Simulation summary

[r²SCAN] SrPd12 (space group Immm), neutral N interstitial, 26-atom cell, Pd-rich: formation energy E_f = 0.90 eV
[HISS] tetragonal CoRhTi4 (space group P4/mmm), neutral Rh-on-Co antisite, 24-atom cell: electronic density of states near the Fermi level (within about 0.4 eV) = 0.417 states/eV per atom, near-EF spin polarization = 11.66 %
[HSE] monoclinic GaAlNi8Zr4Sb2 (space group C2/m): electronic density of states near the Fermi level (within about 0.4 eV) = 0.390 states/eV per atom, Zr2Ni4GaSb–Zr2Ni4AlSb mixing energy (P-3m1 endmembers as reference) = -0.454 meV per atom
[GGA-PBEsol] monoclinic BiMg2Na3O6 (space group C2/m), neutral Mg-site vacancy, 36-atom cell: total magnetization of the cell = 2 Bohr magnetons, largest local magnetic moment (spin contribution) = 0.246 Bohr magnetons
[GGA-PBEsol] monoclinic Zr4SiC2 (space group P21/m), neutral C self-interstitial, 28-atom cell, from the pure elements: formation energy E_f = 0.39 eV
[vdW-DF-cx] Mg3ZnAl3Ge2 (space group P-62m), (10-10) surface, 11.7 Å film (remark: doubtful): electronic density of states near the Fermi level (within about 0.2 eV) = 0.281 states/eV per atom
[LDA] hexagonal GaYO3 (space group P63cm), Al substitutional on Ga, 1 in 6: calculated largest gap near EF = 3.071 eV, calculated HOMO-LUMO energy gap ΔEHL = 3.071 eV
[MS2] HfP2O6Cl2 (space group P-3m1) (remark: doubtful: the result may have an error that comes from the set-up or the analysis): me* = 1.17 m_0
[r²SCAN] trigonal AlK2F6 (space group P-3m1), (10-10) surface, 9.7 Å film (remark: doubtful: a missing or small moment may come from starting with too little spin, or none): electronic density of states near the Fermi level (within about 0.2 eV) = 1.475 states/eV per atom
[GGA-PBEsol] hexagonal Al5W (space group P6322), Fe substitutional on Al (site 2 of 3), 1 in 40 (remark: doubtful): ΔE_sub = 0.60 eV
[r²SCAN] Cd3Hg2ZnS6 (space group P3m1), P substituting for S (next to 4 Cd), 1 in 18: cell length a = 4.090 Å, lattice constant c = 20.36 Å, average distance from the dopant site to its 4 nearest neighbors = 2.493 Å, per-atom volume change ΔV/V0 = -0.133 %
[vdW-DF-cx] orthorhombic SnPbCd2Rb4 (space group Amm2): E_form = -0.25 eV/atom
[MACE-MPA-0 (machine-learned potential)] La2BiSbO4Te2 (space group Amm2): G_Hill = 15.56 GPa, Young's modulus (Voigt–Reuss–Hill average) = 43.21 GPa, highest Γ-point phonon frequency of the simulation cell = 472.8 cm⁻¹, LaBiO2Te–LaSbO2Te mixing energy (I4mm endmembers as reference) = -9.063 meV per atom, ν_VRH = 0.388, longitudinal wave velocity of the polycrystalline aggregate = 3.409 km s⁻¹
[r²SCAN] L12 Pd3Fe, Ta substitutional on Pd, 1 in 24 (remark: doubtful: the average over energy may be far from the value at the Fermi level itself, and can even change the other way): electronic density of states near the Fermi level (within about 0.4 eV) = 0.715 states/eV per atom, near-EF spin polarization = -48.90 %
[EAM (force field)] orthorhombic PtMoTi3 (space group Cmcm): lowest ω_opt(Γ) (< 0 if imaginary) = 75.19 cm⁻¹
[PBEsol+DMFT] rhombohedral CuNi3 (space group R-3m): maximum dynamically screened moment of a d shell in the paramagnetic state = 0.325 Bohr magnetons, maximum short-time (τ = 0) d-shell moment = 1.041 Bohr magnetons, ratio of the quasiparticle effective mass to the band mass = 2.199
[rMS-RPBEl] tetragonal Cr3V2 (space group I4/mmm): electronic density of states near the Fermi level (within about 0.4 eV) = 0.761 states/eV per atom
[r²SCAN] cubic ZnRhZrMg (space group F-43m), (110) surface, 6.8 Å film: electronic density of states near the Fermi level (within about 0.2 eV) = 0.743 states/eV per atom
[r²SCAN] orthorhombic Ag4CaP2 (space group Cmmm), Si substitutional on P, 12.5% Si: electronic density of states near the Fermi level (within about 0.4 eV) = 0.231 states/eV per atom
[SCAN+rVV10] tetragonal Pt4Y2GeSi3 (space group P-4m2), neutral Si-site vacancy (4-fold site), 30-atom cell: electronic density of states near the Fermi level (within about 0.4 eV) = 0.451 states/eV per atom
[HISS] orthorhombic LiO3 (space group Imm2), (010) surface, 5.0 Å film: electronic density of states near the Fermi level (within about 0.2 eV) = 0.129 states/eV per atom
[r²SCAN] tetragonal Zn2AuNi3 (space group P4/mmm), (110) surface, 4.0 Å film: electronic density of states near the Fermi level (within about 0.2 eV) = 0.618 states/eV per atom
[r2SCAN+D3(BJ)] tetragonal AgPdSrGe2 (space group I-4m2), Ga substitutional on Ge, 1 in 10: ΔE_sub = 0.02 eV
[PBEsol+U+SOC] hexagonal Ga2Tb (space group P6/mmm), (11-20) surface, 8.4 Å film: E_vac − EF = 4.32 eV
[BLYP] Ruddlesden-Popper Ba2ZrO4 (space group I4/mmm), Cs substituting for Ba, 1 in 10: largest local magnetic moment (spin contribution) = 0.151 Bohr magnetons
[r²SCAN] monoclinic PbCdKCsO4 (space group P2/m): me* = 0.37 m_0
[r²SCAN] tetragonal AgAu3Sc2 (space group P4mm), (110) surface, 12.4 Å film: mean NN distance = 2.839 Å, film thickness t from the outermost nuclear positions = 10.08 Å, shortest interatomic distance = 2.802 Å
[LDA] tetragonal SnIrCa (space group P4/nmm), (100) surface, 4.4 Å film: electronic density of states near the Fermi level (within about 0.2 eV) = 0.877 states/eV per atom
[MS-PBEl] monoclinic Pt2HfS2Se4 (space group C2/m) (remark: doubtful): me* = 0.77 m_0
[r²SCAN] tetragonal Cu4Ta5Ge4 (space group I4/m), (101) surface, 6.9 Å film: electronic density of states near the Fermi level (within about 0.2 eV) = 0.475 states/eV per atom
[r2SCAN+SOC] trigonal K2FrF3 (space group P-3m1): E_form = -2.85 eV/atom
[optB88-vdW] In2HfCl2Br4 (space group C2/m), (110) surface, 11.7 Å film: IP = 6.73 eV